Calculated properties

When NiTiSi2 (space group Pmn21) is calculated with DFT (r2SCAN), the ΔEf is -0.5 eV per atom.
We ran DFT-PBEsol on HfAg2Cs2Se3S (space group P1) and found that its transverse sound velocity vt of the polycrystalline aggregate is 1.561 km/s and its Debye temperature ΘD from the average sound velocity is 166.7 K.
When Al3P2Sb (space group I-4m2) (-1% uniaxial strain along [001]) is calculated with DFT (r2SCAN) (remark: without LO-TO splitting), the maximum zone-center phonon frequency (no LO-TO splitting) is 421 cm-1.
When Mg4SrK (space group F-43m) is calculated with DFT (r2SCAN), the EPC constant λ is 0.380 and the electronic MFP λe (T = 300 K) is 8.570 nm.
When MgCd4S2Se3 (space group R3m) is calculated with r²SCAN+rVV10, the V/N is 27 A^3/atom.
When CaLu2O4 (space group Cmcm) is calculated with DD-PBE0+SOC, the calculated Eg^dir is 5.727 eV.
We ran PET-OMat-S (machine-learned potential) on RuNb5 (space group P4/mmm) (-0.8% uniaxial strain along [100]) and found that its lowest optical-branch frequency at the BZ center (negative for an imaginary mode) is 75.85 cm-1.
When ZrHfB4 (space group P6/mmm) is calculated with revTPSS, the V/N is 10 A^3/atom.
We ran vdW-DF3-opt2 on Zn3Sb6SeS2 (space group Cm) (remark: doubtful: it includes the strain energy of another functional's geometry) and found that its formation energy referenced to the R3m phases of ZnSb2Se and ZnSb2S is -1.089 meV atom⁻¹.
When Zn2Mg2S3Te (space group R3m) is calculated with hybrid DFT (HSE06), the V/N is 24 A^3/atom.
We ran DFT-PBEsol on BeSrBaAs2 (space group Cmc21) (remark: without LO-TO splitting) and found that its maximum zone-center phonon frequency (no LO-TO splitting) is 503 cm-1.
We ran hybrid DFT (HSE06) on InWTi2 (space group P4/mmm) and found that its C13 is 104.1 GPa, its C33 is 199.2 GPa, its C44 is 71.49 GPa, its Voigt-Reuss-Hill Poisson ratio ν_VRH is 0.291, its polycrystalline longitudinal sound velocity is 5.117 km/s and its transverse sound velocity vt of the polycrystalline aggregate is 2.780 km/s.